## Zn(OH)F (zinc hydroxyfluoride) (Pnma, no. 62)
derived from HSE06, and from the study of self-trapping (r2SCAN+rVV10, with the carrier's self-interaction removed), with any spin-orbit correction results
computed E_g (incl. any SOC shift) − STH level depth: 3.22 eV

## K₈Na₂In₂OS₇ (P1, no. 1)
derived from HSE06, and from the study of self-trapping (r2SCAN+rVV10, with the carrier's self-interaction removed), with any spin-orbit correction results
computed E_g (incl. any SOC shift) − STH level depth: 1.92 eV

## Rb₉Mg₃H₁₄F (I4/mcm, no. 140)
derived from HSE06, and from the study of self-trapping (r2SCAN, with the carrier's self-interaction removed), with any spin-orbit correction results
computed E_g (incl. any SOC shift) − STH level depth: 0.85 eV

## Cs₂CuAlCl₅F (P1̄, no. 2)
derived from HSE06, and from the study of self-trapping (r2SCAN, with the carrier's self-interaction removed), with any spin-orbit correction results
computed E_g (incl. any SOC shift) − STH level depth: 2.33 eV